DFT results

| Crystal | Space group | Functional | Calculated electronic band gap [eV] |
|---|---|---|---|
| CsCuC2 | P4/mmm | LDA | 1.37 |
| HfTe2S | P2_1/m | HSE06+D3(BJ) | 0.00 |
| Co2ZnGe2 | P-3m1 | HSEsol | 0.00 |
| Mg2CdHgZnS5 | Cm | HISS+SOC | 3.05 |